Calculated properties

We ran r2SCAN+rVV10 shifted to the HSE06 gap on K2NpI2Cl4 (C2/m, No. 12) and found that its refractive index at 589 nm nearly normal to the ac plane is 1.83, its n(589 nm) at 14° from c is 1.85 and its refractive index for 589 nm light polarised at an angle of 48° to the a-axis is 1.97.